Compound & Symmetry & Case & Theory & Remark & Electron affinity (EA) [eV] \\
\hline
Sn3S2Se4 & - & neutral selenium-on-tin antisite (next to 4 S and 2 Se) in a sheet, simulation box of 27 atoms & PBEsol & - & 5.09 \\
Sr3Pd2As3 & Cmcm & (1 1 0) surface plane, 8.1 Å thick layer & r2SCAN & - & 3.22 \\
CsTiSeS2 & P-1 & (1 0 0) surface plane, 10.8 Å thick layer & AM05 & - & 3.74 \\
Bi5SbSe3Te6 & Cm & sheet, N = 2 layers & r²SCAN+D3(BJ) & doubtful & 4.77 \\
LiTiTe2 & P-3m1 & (10-10) surface plane, 10.1 Å thick layer & HSE06 & doubtful & 4.45 \\
BeCdSe2 & Pmc21 & (010) surface, 13.9 Å film & r2SCAN & - & 3.47 \\
sodium carbodiimide & C2/m & (0 1 0) surface plane, 9.9 Å thick layer & HSE06 & - & 1.18 \\
BiSb3S2Te4 & Pm & sheet, 1 layer & HSEsol & doubtful & 4.27 \\
RbZnP & P-6m2 & (11-20) surface plane, 10.1 Å thick layer & HSE06 & - & 1.94 \\
MgLa2SnO6 & R-3 & (11-20) surface plane, 11.4 Å thick layer & HSE12 & - & 2.42 \\
PbZrF6 & - & (110) film, about 9 Å thick, with Cl for the outermost F & LDA & - & 3.83 \\
NaScS2 & R-3m & (11-20) surface plane, 7.4 Å thick layer & r²SCAN+rVV10 & - & 3.03 \\
Ba2MgAsSb & - & (100) film, ~10 Å thick, indexed on the ordered crystal's axes & PBEsol & - & 2.79 \\
Li2AgAsS4 & I-42m & (1 0 0) surface plane, 11.1 Å thick layer & PBEsol & - & 4.47 \\
AlBN2 & Pc & (0 1 0) surface plane, 5.6 Å thick layer & HISS & - & 1.71 \\
In4GaAs2Sb3 & Imm2 & (1 0 0) surface plane, 8.9 Å thick layer & HSE06 & - & 3.74 \\
Cd2HgZn2Se5 & R3m & (11-20) surface plane, 6.3 Å thick layer & r²SCAN+D4 & - & 4.10 \\
ScSbSe2Te & Cm & sheet, N = 2 layers & LDA & doubtful & 4.82 \\
Sr2AuN & R3m & (11-20) surface, 5.7 Å film & r2SCAN & - & 2.31 \\
RbKC2 & Pnma & (0 1 0) surface plane, 14.3 Å thick layer & SCAN+rVV10 & - & 0.58 \\
Cs2PbF6 & P-3m1 & (10-10) surface, 11.1 Å film & HISS+SOC & - & 2.66 \\
HfZrSSe3 & - & neutral Se vacancy (site 1 of 3) in a sheet, 48-atom cell & HSE06 & doubtful & 4.78 \\
scheelite-type LuVO4 & I41/a & (101) surface, 9.0 Å film & HSE06 & - & 2.39 \\
LaY2ScO6 & Cm & (0 1 0) surface plane, 3.7 Å thick layer & r2SCAN & - & 1.22 \\
Ca2AlGeAs & P2_1/m & (0 1 0) surface plane, 8.5 Å thick layer & HSE06 & - & 3.03 \\
RbKCdO2 & I4mm & (1 1 0) surface plane, 11.3 Å thick layer & PBEsol & - & 2.30 \\
Mg2RuH6 & Fm-3m & (1 1 1) surface plane, 15.2 Å thick layer & SCAN & - & 1.99 \\
rubidium nickel tribromide & P6_3/mmc & (10-10) surface plane, 6.3 Å thick layer & WC & not the ground state & 3.86 \\
RbCuO2 & Cmcm & (100) surface, 9.7 Å film & r2SCAN & - & 2.73 \\
Ba2OHI & C2/m & (1 0 0) surface plane, 12.2 Å thick layer & LDA & - & 1.80 \\
CdHg3ZnTe5 & R3m & (11-20) surface, 6.8 Å film & r2SCAN & - & 3.92 \\
RbBa2TaO5 & Immm & (1 0 0) surface plane, 4.0 Å thick layer & HSE06 & - & 1.10 \\